Simulation summary

Within HSE06 hybrid DFT, the (010) face of Sn2Au2Sr (space group P21/m) (4.6 Å thick) is found to have a computed band gap Eg of 0.00 eV.
The (010) face of NiCo8Fe2Mn (space group Cmm2) (5.2 Å thick) was studied in PBEsol+DMFT, where its computed band gap Eg equals 0.00 eV.
SnGe3SeSTe2 (space group Pm) was studied in OFR2, where its computed band gap Eg equals 0.25 eV.
SnSi3Ge4C8 (space group Fmm2) was studied in DFT (PBEsol), where its computed band gap Eg equals 1.51 eV.
Within HSE06 hybrid DFT, Zr4CSb2As (space group P-3m1) is found to have a computed band gap Eg of 0.00 eV.
Co4Sb4Te3S (space group P1) was studied in DFT (PBEsol), where its computed band gap Eg equals 0.00 eV.
AlInB6N6P2 (space group C2) was studied in r2SCAN+D3(BJ), where its computed band gap Eg equals 2.21 eV.
Within HSE06 hybrid DFT, the (001) face of CuNb2 (space group P4/nmm) (9.0 Å thick) is found to have a computed band gap Eg of 0.00 eV.
Within vdW-DF-cx, Sc2MgB6 (space group P6/mmm) is found to have a computed band gap Eg of 0.00 eV.
Within M06-2X, Se2O (space group C2) is found to have a computed band gap Eg of 4.45 eV.
Within DFT-LDA, Cr3Si4 (space group I4/mmm) is found to have a computed band gap Eg of 0.00 eV.
Ti2ZrCoRh2 (space group I4mm) was studied in HSE06 hybrid DFT, where its computed band gap Eg equals 0.00 eV.